Calculated properties

## gas-phase ion-pair formation e⁻ + ZnMe(NSi2H6) → Zn(NSi2H6)⁻ + CH3⁺ + e⁻
CCSD(T)//ωB97X-D3(BJ) results
remark: not checked against measurements
minimum energy thermochemically required for the reaction at 0 K: 11.04 eV

## gas-phase electron-impact dissociative ionization Ir(allyl) + e⁻ → Ir⁺ + allyl + 2e⁻
r²SCAN-D4//ωB97X-D3(BJ) results
remark: not checked against measurements; includes a large, rough spin-orbit shift; a ground state's spin is unsure
minimum energy thermochemically required for the reaction at 0 K: 11.92 eV

## the gas-phase dissociative electron attachment e⁻ + ScOBr → ScBr + O⁻
B2GP-PLYP-D3(BJ)//ωB97X-D3(BJ) results
remark: not checked against measurements; a ground state's spin is unsure
minimum energy thermochemically required for the reaction at 0 K: 5.88 eV

## gas-phase ion-pair formation e⁻ + HNMe2 → CH2NHMe⁺ + H⁻ + e⁻, parent molecule: dimethylamine
CCSD(T)//ωB97X-D3(BJ) results
remark: not checked against measurements
minimum energy thermochemically required for the reaction at 0 K: 8.97 eV

## gas-phase electron–WOF<sub>2</sub> collision process yielding the WOF⁺ fragment ion, a neutral F atom and 2 free electrons
PBE0-D3(BJ)//ωB97X-D3(BJ) results
remark: not checked against measurements
minimum energy thermochemically required for the reaction at 0 K: 14.71 eV

## gas-phase ion-pair formation e⁻ + NiCl2(thf) → NiCl(thf)⁺ + Cl⁻ + e⁻, thf: tetrahydrofuran
B2GP-PLYP-D3(BJ)//ωB97X-D3(BJ) results
remark: not checked against measurements
minimum energy thermochemically required for the reaction at 0 K: 7.22 eV

## gas-phase dissociative ionization e⁻ + MoOCl(NMe2) → MoO(NMe2)⁺ + Cl + 2 e⁻
B2GP-PLYP-D3(BJ)//ωB97X-D3(BJ) results
remark: not checked against measurements; a ground state's spin is unsure
minimum energy thermochemically required for the reaction at 0 K: 11.56 eV

## gas-phase dissociative ionization e⁻ + Mo(NtBu)Br2 → MoBr2⁺ + NtBu + 2 e⁻
B2GP-PLYP-D3(BJ)//ωB97X-D3(BJ) results
remark: not checked against measurements
minimum energy thermochemically required for the reaction at 0 K: 13.63 eV

## the gas-phase ion-pair formation e⁻ + HfCp2Br → HfCp2⁺ + Br⁻ + e⁻
PBE0-D3(BJ)//ωB97X-D3(BJ) results
remark: not checked against measurements
minimum energy thermochemically required for the reaction at 0 K: 6.80 eV

## gas-phase dissociative ionization e⁻ + Hf(CH2tBu)Cl3 → HfCl3⁺ + CH2tBu + 2 e⁻
r²SCAN-D4//ωB97X-D3(BJ) results
remark: not checked against measurements
minimum energy thermochemically required for the reaction at 0 K: 10.84 eV

## the gas-phase ion-pair formation e⁻ + W(tBu)F5 → W(tBu)F4⁺ + F⁻ + e⁻
B2GP-PLYP-D3(BJ)//ωB97X-D3(BJ) results
remark: not checked against measurements
minimum energy thermochemically required for the reaction at 0 K: 8.68 eV

## the gas-phase dissociative ionization e⁻ + W(CO)4(PH3) → W(CO)3(PH3) + CO⁺ + 2 e⁻
r²SCAN-D4//ωB97X-D3(BJ) results
remark: not checked against measurements
minimum energy thermochemically required for the reaction at 0 K: 15.98 eV

## gas-phase dissociative ionization e⁻ + AlMeF2 → AlMeF + F⁺ + 2 e⁻
CCSD(T)//ωB97X-D3(BJ) results
remark: not checked against measurements
minimum energy thermochemically required for the reaction at 0 K: 24.19 eV

## gas-phase dissociative ionization e⁻ + BF3(PMe3) → BF3⁺ + PMe3 + 2 e⁻
B2GP-PLYP-D3(BJ)//ωB97X-D3(BJ) results
remark: not checked against measurements
minimum energy thermochemically required for the reaction at 0 K: 16.12 eV

## gas-phase dissociative electron attachment e⁻ + As(SiMe3)Cl2 → AsCl2⁻ + SiMe3
B2GP-PLYP-D3(BJ)//ωB97X-D3(BJ) results
remark: not checked against measurements; a ground state's spin is unsure
minimum energy thermochemically required for the reaction at 0 K: 1.07 eV

## formation of the CO⁺/Rh(CO)(NO)⁻ ion pair in electron collisions with free Rh(CO)<sub>2</sub>(NO) molecules
PBE0-D3(BJ)//ωB97X-D3(BJ) results
remark: not checked against measurements
minimum energy thermochemically required for the reaction at 0 K: 13.99 eV